Computed values

| crystal | system | method | remark | Δ‡G at 25 °C (greatest increase from the reactants or any preceding local minimum) [kJ mol⁻¹] |
|---|---|---|---|---|
| Ge-Si bond breaking by H2O in the water-solvated GeH2(SiH3)-SiH3 cluster model of SiGe | 4 further explicit waters, in pure water, an alternative to the lowest path found, direct path with no adduct | ωB97M-V/SMD//B3LYP-D4 | this method missed its lab check; rough, as a constrained structure stands in for a saddle; ωB97M-V's barriers for Ge and SiGe are far above those from measured etch rates | 201.7 |